optB86b-vdW run on In2SeTe bilayer of GaSe-type layers in AbbA BaaB stacking, the lower layer Se-In-In-Te and the upper Te-In-In-Se from the bottom, stacking sequence read from the bottom up, capital letters denote anions (remark: not checked against measurements; sensitive to the choice of valence shells) finished: vdW gap d_vdW (atomic plane to atomic plane) = 3.303 angstrom
RPBE//r2SCAN+rVV10 run on initially bare rutile SnO2(110), after replacing 4.7 O per nm² by S, reaction O(surface) + H2S(g) → S(surface) + H2O(g), cell area 1.29 nm² (remark: not checked against measurements; sensitive to the slab's thickness) finished: average ΔE of reaction over the coverage range from zero to the present coverage = -0.37 eV, mean differential reaction energy over the coverage step from 3.1 per nm² to this coverage = -0.30 eV
rev-vdW-DF2 run on vanadium on W's site in free-standing monolayer WSi2N4 finished: favoured charge state q for EF in the middle of the gap = -1 e
PBEsol on HSE06 geometries run on monoclinic IGZO (P2/m), W_In-V_Ga, Ga and Zn ordered in rows, charge -1, spin 1/2, on the In site with 6 O at a mean 2.19 Å, about C1 symmetry, nucleus: Zn with 4 O at 1.96 to 2.01 Å, 3.62 Å from the atom with the most spin (remark: sensitive to the k-mesh) finished: zinc-67 nuclear quadrupole coupling constant (NQCC) = 6.47 MHz, integrated spin magnetization in the atom's Voronoi volume = 0.002 electrons
LAK on r2SCAN geometries run on amorphous In-Ga oxide (In:Ga = 3:1), O atom (bonded to 3 In and 1 Ga; 3.05 Å from the defect) at interstitial H (charge +1; as a hydroxyl; nearest metals In at 2.5 Å, In at 2.7 Å, In at 2.9 Å, In at 3.0 Å and In at 3.1 Å) (remark: such values missed their lab check; a learned potential made the glass) finished: ¹⁷O NMR quadrupolar coupling parameter C_Q = 2.62 MHz
PW6B95-D3(BJ)//ωB97X-D3(BJ) run on gas-phase reaction CoCp2 + Si(NH2)4 → Co(NH2)Cp + Si(NH2)3(cyclo[CHCHCHCHCH]), second reactant: a molecular model of an amino group; surface modeled: silicon nitride (remark: not checked against measurements; DFT didn't confirm the whole path; the saddle lies below the separated products; another of the model's groups binds in the highest saddle, which may lie too low; part of the path wasn't followed, so the barrier may be higher) finished: transition-state enthalpy at 298 K (relative to the separated reactants, doublet path) = 124.1 kJ/mol
r2SCAN+rVV10 run on P4mm PbZr0.5Ti0.5O3(001) ferroelectric capacitor with SrO-terminated SrVO3(001) top and bottom electrodes in short circuit, 17 cation planes thick, ending in (Zr,Ti)O2, ordered alloy, cubic perovskite SrVO3 strained to fit the film, abrupt single-domain model, at the interface that the polarization points toward (remark: not checked against measurements) finished: areal density of Ti(film)–Sr(electrode) contacts = 12.6 per nm², shortest Ti(film)–Sr(electrode) distance = 3.56 angstrom, avg. contact length, film Ti to electrode Sr = 3.56 angstrom, areal density of Zr(film)–Sr(electrode) contacts = 12.6 per nm², shortest Zr(film)–Sr(electrode) distance = 3.61 angstrom, avg. contact length, film Zr to electrode Sr = 3.61 angstrom
HSE06 on r2SCAN geometries run on amorphous In-Ga-Zn oxide (In:Ga:Zn = 1:1:4), O atom (bonded to 1 In and 3 Zn; 2.68 Å from the defect) at an O vacancy with one H 3.6 Å away (charge -1; as H on metal; the missing O was bonded to 2 In and 2 Zn; the metals nearest to the vacant site are In at 1.8 Å, In at 2.1 Å, Zn at 2.3 Å, Zn at 2.4 Å and In at 3.5 Å) (remark: such values missed their lab check; a learned potential made the glass; it may ionize in a larger cell; metals trap two of the electrons, and in HSE06 such forms are almost never as stable as charge +1) finished: ¹⁷O NMR quadrupolar coupling parameter C_Q = 1.68 MHz
HSE06 hybrid DFT run on stibnite Sb2S3 (Pnma), Cr on Sb's site, on the 4c site with 5 S neighbours at a mean 2.70 Å finished: shortest Cr–S bond length, q = -3 = 2.48 angstrom, chromium displacement from the lattice site in the -3 charge state = 0.24 angstrom
transition-state theory on r2SCAN+rVV10 run on non-crystalline HfSiO4, reaction Si-O + NH3 → Si-NH2 + H-O of one molecule with one Si-O bond, single reaction site chosen for low E_product, 1.59 Å bond, first shell of attacked Si: 4 O, of leaving O: 1 Si and 1 Hf, θ(Si–O–Hf) = 103° (remark: not checked against measurements; a learned potential made the glass; may be several orders of magnitude too high; the search is unsure in glasses with a metal; the highest of 2 saddles; no tunnelling or back reaction) finished: base-10 logarithm of the unimolecular rate constant in s⁻¹ for reaction of the pre-reactive complex at 25 °C = -2.3, log10 of the reaction rate per bond in s⁻¹ at 25 °C, in equilibrium with the gas at 1 bar = -5.4
PW6B95-D3(BJ)//ωB97X-D3(BJ) run on gas-phase reaction RhH(CO)4 + CH3SH → Rh(CH3S)(CO)4 + H2 (remark: the same calculation in ωB97M-V missed its lab check on transition metals' reaction enthalpies) finished: enthalpy of reaction at 298 K = 10.9 kJ/mol
rev-vdW-DF2 run on bare rutile TiO2(110), ordered monolayer of the alcohol C12H26O (R-OH → RO* + H*, R = dodecyl, H* on a surface anion), 2.61 molecules per nm², 1 per cell (remark: this kind of calculation missed its lab check; sensitive to the slab's thickness; such tilts were far too large) finished: polar angle of the tail axis measured from the substrate normal = 63 degrees
binary-encounter-Bethe (BEB) theory on G0W0 levels//ωB97X-D3(BJ) run on gaseous Ge2H4, name: digermene (remark: this method missed its lab check) finished: peak value of the total electron ionisation cross-section Q_ion = 10.1 Å²
r2SCAN meta-GGA run on hexagonal vanadium nitride (P-6m2), Ni_N defect finished: q_Bader(Ni) = -0.54 e, magnetic moment on the Ni atom = 0 μB, relaxation volume = 9.2 Å³, d_min(Ni-V) = 2.19 angstrom, d_min(Ni-N) = 2.63 angstrom
PBEsol ΔSCF on r2SCAN geometries run on amorphous HfO2 between Pt(111) electrodes, Hf atom (bonded to 6 O at 2.04 to 2.50 Å and 1 N at 2.22 Å; bonded to the added N; 3.0 Å into the amorphous HfO2 from the electrode's outer plane) at interstitial N (0.9 Å outside the electrode's outer plane) in a stack (remark: atoms' shifts narrowly missed their lab check; one small model of the interface; the stack has a lower, rebuilt form; the frozen core made Hf's shifts 21% too large in test molecules) finished: Hf 4f core-level shift (CLS) referenced to the same atom in the defect-free cell = -0.27 eV, initial-state Hf 4f binding energy shift relative to the same atom in the defect-free structure = -0.28 eV, ΔEB^final(Hf 4f), screening term only, vs. the same atom without the defect = 0.01 eV
r2SCAN-D4//ωB97X-D3(BJ) run on intermediate in the gas-phase formation of ReClF5 and AlCl2F from ReF6 and AlCl3 via ligand exchange, spin doublet, holding both the reactant bond and the product bond (remark: not checked against measurements; strong spin-orbit coupling is left out) finished: enthalpy at 298 K with respect to the infinitely separated reactants = -32.7 kJ/mol
rev-vdW-DF2//r2SCAN+rVV10 run on GaSb (110) surface, otherwise clean, reaction AsH2* + H* → AsH* + H2(g) (elimination from an adsorbed fragment; the group's H leaves with the other site's H) at two bonded surface atoms (Ga-AsH2 and Sb-H), surface supercell of 1.58 nm² (remark: not checked against measurements) finished: energy change of reaction to the separated products at the most favorable site identified = 0.10 eV
HSE06 on r2SCAN geometries run on SiC (F-43m), C vacancy at the C core of the 90° Shockley partial, Burgers vector 1/6⟨112⟩, line along ⟨110⟩, glide plane (111), core structure: glide set, with the double-period reconstruction, one defect per 12.3 Å of line (remark: the same calculation in r2SCAN missed its lab check in Si) finished: binding energy to the dislocation (positive = attractive) for a mid-gap Fermi level, charge state 0 at the core and +2 in the bulk = 2.22 eV, defect–dislocation binding energy for q = +2, positive for attraction = 1.17 eV, defect–dislocation binding energy for q = +1, positive for attraction = 2.50 eV, defect–dislocation binding energy for q = 0, positive for attraction = 3.57 eV
r2SCAN+rVV10 run on Ag_6 cluster on the hydroxylated (-111) surface of monoclinic HfO2 with 2.3 nm⁻² terminal OH and 2.3 nm⁻² bridging OH, most stable structure located, not reacted with the substrate (remark: this method missed its lab check) finished: energy released per atom when isolated adatoms aggregate into the cluster (positive if exothermic) = 1.18 eV, E_(N−1) + E1 − EN (adsorbed clusters and isolated adatom) = 1.69 eV, E_form per atom (vs. bulk metal) = 1.12 eV, average binding energy per atom of the supported cluster, free-atom reference (positive = bound) = 2.05 eV, E_4 + E_2 − EN (adsorbed clusters, N the total number of atoms) = 0.96 eV, E_3 + E_3 − EN (adsorbed clusters, N the total number of atoms) = 1.78 eV
DD-PBE0 + transition-state theory with r2SCAN prefactors run on O_i defect in amorphous In-Ga oxide, cation ratio In:Ga = 1:2, site mean (remark: a learned potential made the glass; not checked against measurements; it may sooner change its charge at most sites; a lower hop is often missed) finished: log₁₀(k/s⁻¹) for lowest-barrier transfer of the O–O bond to a new O pair, q = 0, 100 °C = -8.0, log₁₀(k/s⁻¹) for lowest-barrier transfer of the O–O bond to a new O pair, q = 0, 250 °C = -1.9, log₁₀(k/s⁻¹) for lowest-barrier transfer of the O–O bond to a new O pair, q = 0, 400 °C = 1.5
rev-vdW-DF2 run on the reaction Ru(acac)2(CO)2* + O* → Ru(CH3C(O)CHC(CH2)O)(acac)(CO)2* + OH* on Ru(10-15) precovered with 5.9 O per nm², 1.69 nm² cell, acac: acetylacetonate (remark: this method missed its lab check on clean surfaces' barriers; the layer rearranges into a higher form than its reference, and a lower one may exist; the search may have missed a lower arrangement of the layer; the clean surface's cell may differ in width) finished: TS energy shift, covered minus clean surface, gas-referenced = 2.34 eV
r2SCAN meta-GGA run on In-Ga-Zn oxide (amorphous, 2:3:1 metal atomic ratio), O atom (bonded to 2 In, 1 Ga and 1 Zn; 3.19 Å from the defect) at an O vacancy (charge +2; the missing O was bonded to 2 In and 2 Zn; nearest metals In at 1.8 Å, Zn at 2.0 Å, Zn at 2.3 Å, In at 3.0 Å and Ga at 3.3 Å) (remark: such values missed their lab check; a learned potential made the glass) finished: ¹⁷O NMR quadrupolar coupling parameter C_Q = 3.32 MHz, asymmetry ηQ of the quadrupole coupling tensor = 0.75
rev-vdW-DF2 run on reaction RhO(MeCp)* → RhO* + (MeCp)* on Rh(100) (remark: this method missed its lab check; a bond is so stretched that an adsorbate may be little more than its pieces) finished: intrinsic activation energy of the surface step, from the adsorbed reactant = 0.62 eV
LDA + Landauer transport run on Co substituting for Al at the Σ7 (321)[-111] symmetric tilt grain boundary in CsCl-type RuAl, 1.0 solute atoms per nm² (remark: the same calculation in r2SCAN missed its lab check on pure metals' clean boundaries; what a magnetic solute adds depends strongly on the functional; may not be converged) finished: ΔRA relative to the clean boundary = -0.050 fΩ m², specific resistance = 1.02 fΩ m², mean electron reflectivity = 58.2 %, ballistic Landauer conductance per unit area = 0.5716 ×10¹⁵ S/m²